Computed values

## Pb₂TiSnO₆ (space group P4mm), -0.5% axial strain in the [001] direction
PBEsol results
energy relative to the unstrained cell: 0.115 meV/atom
uniaxial stress, positive in tension: -0.403 GPa

## BiSb₃Se₂Te₄ (space group R3m), +3% biaxial strain parallel to (0001)
PBE+D3(BJ) results
energy relative to the unstrained cell: 11.77 meV/atom
mean in-plane stress, positive in tension: 2.026 GPa

## barium titanium oxide (space group Amm2), (001) plane strained biaxially by +2.4%, remaining dimensions unchanged
PET-MAD-S 1.6 (machine-learned potential) results
energy relative to the unstrained cell: 15.04 meV/atom
mean in-plane stress, positive in tension: 7.260 GPa

## Ti₃TaSi₄ (space group Pmmm), -2.4% axial strain in the [001] direction
MACE-MPA-0 (machine-learned potential) results
energy relative to the unstrained cell: 3.179 meV/atom
uniaxial stress, positive in tension: -2.717 GPa